DFT results

* Tl<sub>3</sub>In<sub>5</sub>S<sub>8</sub> [Cc, no. 9]: r2SCAN meta-GGA ion-clamped dielectric constant (r²SCAN) 6.43
* Ti<sub>8</sub>Ga<sub>4</sub>Ge<sub>12</sub>H [Cm, no. 8], ISPIN = 1: r2SCAN meta-GGA crystallographic density D<sub>x</sub> 6.60 g/cm³, E<sub>coh</sub> 4.30 eV atom⁻¹, N(E<sub>F</sub>) 0.299 per eV per atom
* Rb2NaYH6 [Fm-3m]: r2SCAN+U ΔSCF, scaled to measurement estimated energy of the first Ce³⁺ 4f–5d absorption band 2.12 eV
* BaAgCuGeS<sub>4</sub> [I-4, no. 82]: DD-r2SCANH with spin-orbit coupling calculated band-gap energy 2.26 eV
* Mn3Pd6Bi [C2/m], (001) surface: r2SCAN meta-GGA adsorption energy of intact H<sub>2</sub>S (r²SCAN) -0.20 eV
* KPt<sub>3</sub>Ga<sub>4</sub> [P4/mmm, no. 123]: r2SCAN+rVV10 average volume per atom 18.9 Å3/atom
* CsRbBa<sub>2</sub>Hf<sub>2</sub>Ta<sub>2</sub>O<sub>12</sub> [Pmma, no. 51]: r2SCAN meta-GGA formation energy per atom -3.22 eV atom⁻¹
* Sm<sub>5</sub>ZrN<sub>6</sub>(0001) slab [P6<sub>3</sub>/mmc, no. 194]: r2SCAN meta-GGA surface formation energy 1.95 J/m²
* Ca4Ni3O8(O2)2 [P-1], face: (0 0 1): r2SCAN+U+rVV10 {001} Wulff area fraction 11 %
* CaY<sub>4</sub>Mg<sub>3</sub>Al<sub>4</sub>Hf<sub>4</sub>O<sub>24</sub> [I-4, no. 82]: PBEsol, at the ground state's structure estimated depth of the Ce³⁺ 5d level below the conduction band edge 0.62 eV
* Ca<sub>7</sub>Mg<sub>2</sub>Sb<sub>2</sub>Te<sub>6</sub> [P-3m1, no. 164]: r2SCAN+rVV10 B<sub>0</sub> 42 GPa
* BaTi<sub>3</sub>Sb<sub>4</sub> [Fmmm, no. 69]: r2SCAN+rVV10 average volume per atom 24.5 Å3/atom
* Fe<sub>4</sub>AlSb<sub>2</sub> [I4/mcm, no. 140]: r2SCAN meta-GGA formation energy per atom 0.16 eV atom⁻¹
* CrZr2V2O12 [Pbcn]: r2SCAN meta-GGA shear modulus 27 GPa, modulus of elasticity 66 GPa
* Mg<sub>4</sub>Ni<sub>3</sub>O<sub>8</sub> [I4/mmm, no. 139]: HSE06 hybrid DFT formation energy per atom -2.09 eV atom⁻¹
* K6Li5TlBa5Zn6GeF36 [Cm]: r2SCAN meta-GGA formation energy per atom -3.15 eV atom⁻¹